crystal & space group & system & theory & remark & work function [eV] \\
\hline
Mg2PdAu8 & C2/m & (110) surface, 11.6 Å film & DFT (r2SCAN) & - & 4.44 \\
tetragonal MgAuZn$_{2}$ & I-4m2 & (100) surface, 6.1 Å film & AM05 & - & 3.65 \\
Ag$_{4}$Cu & - & (0001) film, about 11 Å thick ({111} on the underlying cubic axes), with Au for the outermost Ag & HISS & doubtful & 5.06 \\
monoclinic Au$_{4}$Cu$_{2}$Zn$_{3}$ & C2/m & (001) surface, 11.8 Å film & DFT (PBEsol) & - & 4.69 \\
monoclinic Sr$_{3}$Zn$_{2}$Sn$_{4}$ & C2/m & (110) surface, 8.7 Å film & r2SCAN+D3(BJ)-ATM & - & 3.20 \\
trigonal Hf$_{3}$NbAl$_{2}$ & P-3m1 & (10-10) surface, 8.3 Å film & hybrid DFT (HSE06) & - & 3.85 \\
orthorhombic UMoC$_{2}$ & Pnma & (001) surface, 11.0 Å film & DFT (PBEsol) & - & 4.80 \\
tetragonal ScMn$_{2}$Al$_{5}$ & I4/mmm & (100) surface, 7.8 Å film & DFT (r2SCAN) & - & 4.27 \\
monoclinic RhIr$_{2}$Te$_{6}$ & C2/m & (100) surface, 10.0 Å film & hybrid DFT (HSE06) & - & 4.91 \\
U2N3 & P-3m1 & (0001) surface, 5.7 Å film & DFT (PBEsol) & - & 3.94 \\
Ag5Cu3 & R3m & (11-20) surface, 7.0 Å film & r2SCAN+SOC & - & 4.17 \\
trigonal SrAl$_{2}$H$_{2}$ & P-3m1 & (11-20) surface, 9.0 Å film & vdW-DF-C09 & - & 3.32 \\